Calculated properties

compound  space group  case  functional  remark  result
gaseous SbMe2Ph  -  name: dimethyl(phenyl)antimony  binary-encounter-Bethe (BEB) theory on Hartree-Fock orbitals with an ωB97M-V threshold  not checked against measurements  total electron impact ionisation cross-section at 10 eV 0.807 Å²; total electron impact ionisation cross-section at 12 eV 2.25 Å²; total electron impact ionisation cross-section at 15 eV 4.71 Å²; total electron impact ionisation cross-section at 20 eV 9.72 Å²; total electron impact ionisation cross-section at 30 eV 16.8 Å²; total electron impact ionisation cross-section at 50 eV 22.3 Å²
initially bare Mo(100), then modified (added Cl: 1.3 per nm²)  -  recoil ejection of MoCl from the surface, kick along the outward normal to the group MoCl as a whole with ligands that it shared with its neighbours, which has 9 Mo-Mo and 1 Cl-Mo bonds to the surface and whose Mo lies 2.11 Å below the highest atom, 0.79 nm² cell at 0 K  r²SCAN molecular dynamics  this method missed its lab check on differences between elements' cohesive energies; the threshold for a recoil of one of its atoms alone could be quite different  threshold recoil energy E_th 7.86 eV; ratio of threshold recoil energy to frozen-atom removal energy 1.04
amorphous Si3N4 substrate covered with NH2 at 4.3 per nm² and NH at 4.3 per nm²  -  etch step (*N)3Si(NH2) + HF(g) → (*N)3SiF + NH3(g) (HF replacing NH2, with a neighbouring group of the surface as the proton's relay), at the Si that starts bonded to N at 1.72, N at 1.75, N at 1.77 and N at 1.77 Å, whose 1.72 Å bond breaks, 1.16 nm² cell  r²SCAN+rVV10  its edge-sharing tetrahedra may be unusually reactive; one patch of a glass that a learned potential made; one site of one small amorphous model; the surface is metastable, as it has a lower form  ZPE correction to the reaction energy (separated reactants → separated products) 0.04 eV
3C-silicon carbide  F-43m  K incorporated on the C sublattice (K(C)), charge +3  HSE06 (partly with r²SCAN force constants) + T-matrix  not checked against measurements; the defect's scattering is probably a little low; a charged defect's resonance can depend on the cell's size; from a small supercell, whose images affect the defect strongly  ν_res, lowest resonant scattering frequency of phonons, sharp or broad, from phase shifts 3.3 THz